Calculations on tetragonal SeSiY2 in P4/mmm with r2SCAN yield a softest optical mode frequency at q = 0 (negative if unstable) of 101.9 1/cm.

With r2SCAN, we obtain for Ga3BAsSb2P in Pm a softest optical mode frequency at q = 0 (negative if unstable) of 52.11 1/cm.

Calculations on hexagonal B2Ga in P6/mmm with vdW-DF3-opt1 yield a softest optical mode frequency at q = 0 (negative if unstable) of 83.36 1/cm.

With PBEsol, we obtain for tetragonal Ag5AuCu2 in I4/mmm a softest optical mode frequency at q = 0 (negative if unstable) of 43.08 1/cm, a phonon-limited resistivity along the c axis at 300 K of 3.183 μΩ·cm and a conduction-electron mean free path at 300 K of 32.56 nm.

With PBEsol, we obtain for Au2Ga2P2SbAs in P2 a softest optical mode frequency at q = 0 (negative if unstable) of 40.69 1/cm.

Calculations on tetragonal CaIr3Sc2 in P4/mmm with PBEsol yield a softest optical mode frequency at q = 0 (negative if unstable) of 77.49 1/cm.

Calculations on trigonal BeCdS4Zn2 in P3m1 (cell parameters taken from MgBeZn2S4) with r2SCAN yield a softest optical mode frequency at q = 0 (negative if unstable) of 40.29 1/cm.

With PET-OMat-S (machine-learned potential), we obtain for rhombohedral ordered CdS0.25Se0.75 in R3m a softest optical mode frequency at q = 0 (negative if unstable) of 28.29 1/cm.

Calculations on ZrPdCuSn in F-43m with PBEsol yield a softest optical mode frequency at q = 0 (negative if unstable) of 110.3 1/cm.

With r2SCAN, we obtain for tetragonal Ba2I2MgS2 in I4/mmm a softest optical mode frequency at q = 0 (negative if unstable) of 53.87 1/cm, an average ε∞ of 4.354, a long-wavelength index of refraction (isotropic average) of 2.087 and an extraordinary minus ordinary refractive index of 0.012.

Calculations on tetragonal AsBrCa3Cl2 in P4/mmm with GAM yield a softest optical mode frequency at q = 0 (negative if unstable) of -81.91 1/cm, an average ε∞ of 4.553 and a long-wavelength index of refraction (isotropic average) of 2.134.

Calculations on tetragonal CaSiN2 (calcium silicon nitride) in I-42d with PET-OMAD-S (machine-learned potential) yield a softest optical mode frequency at q = 0 (negative if unstable) of 160.1 1/cm.

With PBEsol, we obtain for trigonal As3B4In2Sb3 in P3m1 a softest optical mode frequency at q = 0 (negative if unstable) of 27.03 1/cm.

Calculations on monoclinic As2BaGeO8 in C2/m (under biaxial strain of -3% in the (001) plane, other dimensions fixed) with r2SCAN yield a softest optical mode frequency at q = 0 (negative if unstable) of 82.66 1/cm, an average ε∞ of 3.161 and a long-wavelength index of refraction (isotropic average) of 1.778.

Calculations on tetragonal Cl4Fr5H in I4/m with PBEsol yield a softest optical mode frequency at q = 0 (negative if unstable) of 17.56 1/cm, an average ε∞ of 2.768, a long-wavelength index of refraction (isotropic average) of 1.664 and an extraordinary minus ordinary refractive index of 0.001.

With rVV10, we obtain for triclinic ordered NbOI0.5Br1.5 in P1 (+2% axial strain in the [010] direction) a softest optical mode frequency at q = 0 (negative if unstable) of 61.04 1/cm.

With HSE06, we obtain for cubic Hf3MgN4 in Pm-3m ([001]–[110] shear strain: +3.6%) a softest optical mode frequency at q = 0 (negative if unstable) of 141.5 1/cm.

Calculations on trigonal CF2Sc2 in P-3m1 with PBEsol yield a softest optical mode frequency at q = 0 (negative if unstable) of 178.4 1/cm.

With HISS, we obtain for MgSnHg2S4 in I-42m a softest optical mode frequency at q = 0 (negative if unstable) of 26.31 1/cm.

With MACE-MPA-0 (machine-learned potential), we obtain for L12 FePt3 (-1.5% axial strain in the [110] direction) (remark: not the ground state) a softest optical mode frequency at q = 0 (negative if unstable) of 114.8 1/cm.

Calculations on chalcopyrite AGSe (+1.6% axial strain in the [110] direction) with PBEsol yield a softest optical mode frequency at q = 0 (negative if unstable) of 24.20 1/cm.

With r2SCAN, we obtain for tetragonal ordered BeCdS0.5Te1.5 in P-4m2 a softest optical mode frequency at q = 0 (negative if unstable) of 26.64 1/cm, an average ε∞ of 7.077 and a long-wavelength index of refraction (isotropic average) of 2.660.

Calculations on Ti2FeIr2PdAl2 in P-4m2 (+2% biaxial strain in the (001) plane, other dimensions held) with PBEsol yield a softest optical mode frequency at q = 0 (negative if unstable) of 88.59 1/cm.

With PBEsol, we obtain for TaAlCo4 in F-43m (on the lattice of TaNiCo4) a softest optical mode frequency at q = 0 (negative if unstable) of 27.91 1/cm.